Computed values

amorphous-phase InGaZnO<sub>4</sub>, O atom (bonded to 1 In, 1 Ga and 2 Zn; to 1 In, 2 Ga and 1 Zn without the defect; 2.25 Å from the defect) at an O vacancy (charge 0; the missing O was bonded to 1 In, 1 Ga and 2 Zn; nearest metals Ga at 1.7 Å, Zn at 1.8 Å, Zn at 2.3 Å, In at 2.4 Å and Zn at 3.2 Å) | r²SCAN (remark: such values missed their lab check; a learned potential made the glass) | NQCC C_Q for ¹⁷O: 3.40 MHz | η<sub>Q</sub>: 0.43
a-SiO<sub>2</sub> with CH<sub>3</sub> bonded to surface Si at 4.1 groups/nm², C atom (in a molecule with no bond to the surface; bonded to H, 2 C and Hf; one of 5 alike) of intact adsorbed HfCp(NMe2)3, surface coverage 0.69 nm⁻² | r2SCAN ΔSCF on r2SCAN+rVV10 geometries (remark: not checked against measurements; one small patch, and a learned potential made the glass) | C 1s XPS chemical shift vs. C bonded to H, 2 C and Hf in the free HfCp(NMe2)3 molecule: -0.78 eV | initial-state part of the C 1s shift (relative to C bonded to H, 2 C and Hf in gaseous HfCp(NMe2)3): -0.17 eV | final-state (screening) part of the C 1s shift (relative to C bonded to H, 2 C and Hf in gaseous HfCp(NMe2)3): -0.61 eV
Co + Ta system (two neutral atoms in free space), lowest-lying state found, measured from the free-atom dissociation limit | scalar-relativistic PBE0 (remark: not checked against measurements; lacks spin-orbit coupling, which matters here) | V(r = 1 Å): 124.9 eV | V(r = 1.1 Å): 72.71 eV | V(r = 1.2 Å): 41.62 eV | V(r = 1.3 Å): 22.94 eV | V(r = 1.4 Å): 11.96 eV | V(r = 1.5 Å): 5.652 eV
(111) face of bare copper, ordered monolayer of the phosphonic acid C11H26NO3P (R-PO(OH)2 → RPO3H* + ½ H2, R = 11-aminoundecyl), surface density 4.55 molecules per nm², 1 in each cell | rev-vdW-DF2 (remark: not checked against measurements) | energy change per molecule on reaction of the gas with the uncoated surface (negative if energy is released): -2.25 eV | SAM formation energy per area vs the unfunctionalized surface and gas-phase precursor (favorable when negative): -10.2 eV/nm² | Φ<sub>bare</sub>: 5.06 eV
zinc blende SiGe, O<sub>i</sub>-H<sub>i</sub> pair, an ordered alloy, charge 0, spin 1/2, about Cs symmetry, nucleus: Si with 4 Ge at 2.40 Å, 5.98 Å from the atom with the most spin | r2SCAN on HSE06 geometries (remark: this charge is never the stable one) | net spin within the atom's Voronoi cell: 0.027 electrons
Al(CH3)2Cp adsorbed on Al/Sc-terminated Al3Sc(111) | rev-vdW-DF2 | shortest Al_ads–Al_surf distance: 2.74 Å | shortest adsorbate-to-substrate Al–Sc bond distance: 2.97 Å | shortest adsorbate-to-substrate C–Sc bond distance: 2.54 Å | shortest adsorbate-to-substrate H–Sc bond distance: 2.28 Å | maximum Al-C bond length within the adsorbate: 2.27 Å | longest carbon-carbon bond length in the adsorbate: 1.45 Å
4H-carborundum, C<sub>i</sub>-P<sub>Si</sub> pair, at the h site of the Si sublattice in 4H, +1 charge state, total spin 1, near-Cs symmetry | PBEsol on HSE06 geometries (remark: such values missed their lab check; not corrected for spin contamination; values under 150 MHz may be the supercell's) | ZFS parameter D (spin-spin only): 1916 MHz | absolute value of the rhombic ZFS parameter E (spin-spin part): 114 MHz
parallel-stacked bilayer BN sliding from the Ab Bc to the Ab Ca configuration, biaxial strain ε = -1%, site order: bottom to top, uppercase = anion | optB86b-vdW (remark: not checked against measurements; sensitive to the choice of valence shells) | FK-model line energy of a shear stacking boundary: 0.715 eV/nm | formation energy of a tensile domain wall within the FK model: 1.165 eV/nm | tensile soliton width (Frenkel-Kontorova model): 11.21 nm
gas-phase dissociation Ru(allyl)Br(CO)3⁺ → Ru(allyl)Br(CO)2⁺ + CO | ωB97M-V//ωB97X-D3(BJ) (remark: not checked against measurements) | 0 K dissociation energy: 1.22 eV
Si dangling bond with two Si back bonds and one O back bond near the Si(001)/Al<sub>2</sub>O<sub>3</sub> interface after F addition, distance from interface 1 0.6 Å, within Si, upper (001) face adjoining Al<sub>2</sub>O<sub>3</sub> | r²SCAN (remark: one site in one model; the site was built around H, so may be tight; a lower structure may be missing; not checked against measurements) | passivation reaction energy referenced to molecular F<sub>2</sub> (E<sub>F</sub> at Si mid-gap, negative = exothermic): -5.06 eV | ΔE<sub>rxn</sub> for passivation (HF in, 1/2 H<sub>2</sub> out, E<sub>F</sub> at Si midgap, neg. = exothermic): -2.24 eV
elementary step Ir(CH<sub>2</sub>CHCH<sub>2</sub>)<sub>2</sub>(CH<sub>2</sub>CCH<sub>2</sub>)* → Ir(CH<sub>2</sub>CHCH<sub>2</sub>)<sub>2</sub>* + CH<sub>2</sub>CCH<sub>2</sub>* on Si-terminated IrSi(011) (b < a < c setting) | r2SCAN+rVV10//rev-vdW-DF2 (remark: this method puts whole depositions too far uphill) | energy change of the surface reaction, each species adsorbed on its own: -0.09 eV
gaseous SnCl3(OiPr), name: trichloro(isopropoxo)tin | r2SCAN-D4//ωB97X-D3(BJ) (remark: not checked against measurements; the ion is at best metastable) | AIE: 9.38 eV
gas-phase reaction InHMe2 → InHMe + Me | a collision-limit estimate on r2SCAN-D4//PBE0-D3(BJ) (remark: not checked against measurements) | maximum possible log10 k∞ at 200 °C, k∞ in s⁻¹: -8.7 | maximum possible log10 k∞ at 300 °C, k∞ in s⁻¹: -4.0 | maximum possible log10 k∞ at 400 °C, k∞ in s⁻¹: -0.8
hexagonal ZnO (P63mc) in which Mo substitutes for 2.08% of the Zn (dopant concentration 8.8×10²⁰ cm⁻³), periodic dopants in the neutral charge state, lattice vectors of the r2SCAN-relaxed undoped host | r²SCAN (remark: not checked against measurements) | Δ(E<sub>F</sub> − E<sub>CBM</sub>) on switching on spin-orbit coupling for the pristine host in the rigid-band approximation (RBA) at the same n-type carrier density: 0.000 eV
ZrO<sub>2</sub>(-111) (monoclinic, clean surface), C atom (in C5H7O2; bonded to 3 H and C; one of 2 alike) of reacted acetylacetone (enol) (split into C5H7O2 (on Zr) and H (on O)), surface coverage 0.75 nm⁻² | r2SCAN+rVV10 (remark: other products may be lower) | smallest bond length d(C–H): 1.09 Å | maximum C–H bond length: 1.10 Å | C–C bond length: 1.50 Å | height above the topmost non-hydrogen atom of the adsorbate-free surface: 2.3 Å
NiSi in Pnma, Cl migration by the interstitial mechanism, at rest Cl takes a site of Si and pushes that atom out, at the highest saddle for diffusion in three dimensions, Cl next to 3 Ni and 2 Si, host Si displaced off the lattice sites | r²SCAN | ħω of Cl (softer of two modes perpendicular to the path, fixed host): 25 meV | higher Cl vibrational frequency ħω normal to the jump path in a rigid host lattice: 46 meV